CdPuO4 (space group C2/m) / r²SCAN (remark: the magnetic order is undecided) / magnetic moment: 0.3 μB/atom
HgAs2O6 (space group P-31m) / r²SCAN / magnetic moment: 0.0 μB/atom
NaSb4Te7 (space group P-3m1) / r²SCAN+rVV10 / magnetic moment: 0.0 μB/atom
Gd-Ni-Sn compound GdNi2Sn (space group Fm-3m) / r²SCAN (remark: the magnetic order is undecided) / magnetic moment: 0.0 μB/atom